Simulation summary

At the DFT (r2SCAN) level, NiLi2Ge2 (#141) shows a ρ of 5.09 g/cm3, an energy relative to the most stable decomposition products of 20 meV per atom, a cohesive energy of 3.44 eV atom⁻¹ and a density of states at the Fermi level of 0.37 per eV per atom. At the DFT (r2SCAN) level, Sc2TeS2 (#70) shows a ρ of 3.83 g/cm3, an energy relative to the most stable decomposition products of 38 meV per atom and a cohesive energy of 5.15 eV atom⁻¹. Experimentally, AgSbS2 (C2/c) has a density of 5.25 g/cm³ (miargyrite). According to r2SCAN+rVV10, alpha-AgSbS2 (#15) has a ρ of 5.25 g/cm3, an energy relative to the most stable decomposition products of -4 meV per atom and a cohesive energy of 3.29 eV atom⁻¹. At the DFT (r2SCAN) level, Ca2RhCu3 (Cm) shows a ρ of 5.69 g/cm3, an energy relative to the most stable decomposition products of 106 meV per atom, a cohesive energy of 3.70 eV atom⁻¹ and a density of states at the Fermi level of 0.45 per eV per atom. In experiments on YLiO2 (phase not stated), the density is 4.12 g/cm³. According to DFT (r2SCAN), monoclinic YLiO2 (#14) has a ρ of 4.10 g/cm3, an energy relative to the most stable decomposition products of 15 meV per atom and a cohesive energy of 6.00 eV atom⁻¹. According to DFT (r2SCAN), ScYSi2O7 (#5) has a ρ of 3.75 g/cm3, an energy relative to the most stable decomposition products of -1 meV per atom and a cohesive energy of 6.87 eV atom⁻¹. Measurements on CdSiAs2 (I-42d) find a density of 5.117 g/cm³ (chalcopyrite, X-ray). According to r2SCAN+rVV10, chalcopyrite CdSiAs2 has a ρ of 5.09 g/cm3, an energy relative to the most stable decomposition products of -49 meV per atom and a cohesive energy of 3.26 eV atom⁻¹. At the DFT (r2SCAN) level, Zn2Sr (#191) shows a ρ of 4.82 g/cm3, a cohesive energy of 1.83 eV atom⁻¹ and a density of states at the Fermi level of 0.699 per eV per atom. According to r2SCAN+U+rVV10, NiCu2TeO6 (#24) has a ρ of 6.30 g/cm3 and an energy relative to the most stable decomposition products of 17 meV per atom. At the DFT (r2SCAN) level, Ta5Ca2O9 (#123) shows a ρ of 9.28 g/cm3, an energy relative to the most stable decomposition products of 124 meV per atom, a cohesive energy of 7.04 eV atom⁻¹ and a density of states at the Fermi level of 0.14 per eV per atom. At the r2SCAN+U level, W2FeLi2O8 (#2) shows a ρ of 6.79 g/cm3 and an energy relative to the most stable decomposition products of -7 meV per atom. At the DFT (r2SCAN) level, Fe5B6 (Cmmm) shows a ρ of 6.62 g/cm3, an energy relative to the most stable decomposition products of 53 meV per atom, a cohesive energy of 5.67 eV atom⁻¹ and a density of states at the Fermi level of 0.47 per eV per atom. In the lab, SnZnP2 (I-42d) shows a density of 4.52 g/cm³ (chalcopyrite, 298 K, X-ray). According to DFT (r2SCAN), chalcopyrite SnZnP2 has a ρ of 4.52 g/cm3, an energy relative to the most stable decomposition products of -26 meV per atom and a cohesive energy of 3.15 eV atom⁻¹. In experiments on PbAs2O6 (P-31m), the density is 6.42 g/cm³ (288 K, specific gravity 15/15 C, crystalline salt). At the DFT (r2SCAN) level, PbAs2O6 (#162) shows a ρ of 6.57 g/cm3, an energy relative to the most stable decomposition products of -67 meV per atom and a cohesive energy of 4.24 eV atom⁻¹. According to DFT (r2SCAN), VBa2O4 (#14) has a ρ of 5.35 g/cm3, an energy relative to the most stable decomposition products of -7 meV per atom and a cohesive energy of 5.86 eV atom⁻¹. In the lab, Y2Si2O7 (C2/m) shows a density of 4.05 g/cm³ (keiviite, monoclinic, thortveitite group). At the DFT (r2SCAN) level, β-Y2Si2O7 (#12) shows a ρ of 4.01 g/cm3, an energy relative to the most stable decomposition products of -23 meV per atom and a cohesive energy of 6.91 eV atom⁻¹.